Computed values

Q: What does PET-OMat-S (machine-learned potential) give for ordered Hf₁.₅Zr₀.₅Sn (No. 115) ((001) plane strained biaxially by -1%)?
A: The softest optical mode frequency at q = 0 (negative if unstable) is 59.46 1/cm.

Task: estimate the PBEsol result for RuNi₂Cu (No. 187).
Answer: softest optical mode frequency at q = 0 (negative if unstable) 99.50 1/cm

Q: What does r2SCAN+D3(BJ) give for SICl (No. 1)?
A: The softest optical mode frequency at q = 0 (negative if unstable) is 29.79 1/cm.

Q: What does PET-OMat-S (machine-learned potential) give for CaYAu₂Ge₂ (No. 164)?
A: The softest optical mode frequency at q = 0 (negative if unstable) is -30.10 1/cm.

Task: estimate the SevenNet-0 (machine-learned potential) result for Hf₂ZrCu (No. 123).
Answer: softest optical mode frequency at q = 0 (negative if unstable) 71.92 1/cm

Task: estimate the r2SCAN result for Ir4Ni (Immm).
Answer: softest optical mode frequency at q = 0 (negative if unstable) 105.9 1/cm

Q: What does r2SCAN give for stannite Cu₂HgSnSe₄ (+1.5% uniaxial strain parallel to [110])?
A: The softest optical mode frequency at q = 0 (negative if unstable) is 35.30 1/cm.

Task: estimate the PET-OMat-S (machine-learned potential) result for FeCr₂S₄ (No. 12) (at a pressure of 12 GPa).
Answer: softest optical mode frequency at q = 0 (negative if unstable) 175.7 1/cm

Task: estimate the r2SCAN result for BaMn₂Bi₂ (No. 164) (remark: not the ground state).
Answer: softest optical mode frequency at q = 0 (negative if unstable) 42.44 1/cm

Q: What does PET-OMat-S (machine-learned potential) give for NiSiP₂ (No. 115)?
A: The softest optical mode frequency at q = 0 (negative if unstable) is 122.0 1/cm.

Q: What does PBEsol give for Mg₂SbN (No. 166) (lattice fixed to that of Mg₂BiN)?
A: The softest optical mode frequency at q = 0 (negative if unstable) is 42.89 1/cm.

Q: What does r2SCAN+rVV10 give for Sn2As2STe4 (P-3m1)?
A: The softest optical mode frequency at q = 0 (negative if unstable) is -49.36 1/cm.